BaPdGeSi2 (I4mm), neutral Pd vacancy, 45-atom cell
functional: r²SCAN
DOS near EF (about ±0.4 eV): 0.352 states/eV per atom

In5GaAs2Sb4 (P1), N substituting for As, 1 in 6
functional: r²SCAN
calculated energy gap between occupied and unoccupied states: 0.000 eV

Au₅Ag₄Ge (P4/mmm)
functional: PBEsol
DOS near EF (about ±0.2 eV): 0.309 states/eV per atom

sodium gallate, (010)-oriented film, roughly 7 Å in thickness, outermost Na sites occupied by Cu
functional: HISS
ionisation energy: 7.27 eV

Y₃Co₂Al₉ (C2/m), neutral cobalt antisite on the yttrium site (17-fold site), vs. pure elements, 28 atoms/cell
functional: HSE06
remark: doubtful: it includes the strain energy of another functional's geometry
formation enthalpy: 3.51 eV

Mg₂PdGa₃ (P6₃/mmc), (10-10) surface plane, 9.0-Å-thick slab
functional: HSE06
work function Φ: 3.87 eV

Ti₂Ta (P2₁/m)
functional: r2SCAN+SOC
DOS near EF (about ±0.4 eV): 1.313 states/eV per atom

Ca₂AuO₂Br (R-3m)
functional: GW (G0W0 from PBE)
calculated lowest direct bandgap: 4.171 eV

aluminum antimonide, niobium incorporated on the aluminum sublattice, substituted fraction x = 1/16
functional: r2SCAN+rVV10
ΔE_sub: 2.21 eV

UGe₃ (Pm-3m), (111) surface plane, 4.8-Å-thick slab
functional: mBEEF
remark: doubtful: it includes the strain energy of another functional's geometry
γ_surf: 1.43 J/m²

CsMg₂Cd₂As₃ (P4mm), neutral arsenic-site vacancy (next to 4 Mg), vs. pure elements, 32 atoms/cell
functional: r²SCAN
formation enthalpy: 3.64 eV

TlHfSe₂Cl (P2₁/m), (100) surface plane, 8.2-Å-thick slab
functional: PBEsol
γ_surf: 0.15 J/m²

FePtNi₅ (R3m)
functional: PBEsol
DOS near EF (about ±0.4 eV): 1.309 states/eV per atom
spin polarisation of the electronic states near the Fermi level: -58.36 %
largest on-site spin moment: 2.599 Bohr magnetons

V₃Mo₂Rh (P4/mmm)
functional: HISS
DOS near EF (about ±0.2 eV): 0.456 states/eV per atom

Cu₇IrAl₈O₁₆ (C2/m), mid pair
functional: r²SCAN
remark: doubtful
total spin moment ms of the cell: 4 Bohr magnetons
largest on-site spin moment: 0.856 Bohr magnetons

In2SeS (P63mc)
functional: HSE06+D3
calculated lowest direct bandgap: 1.513 eV
orientationally averaged effective hole mass (harmonic average): 0.360 m₀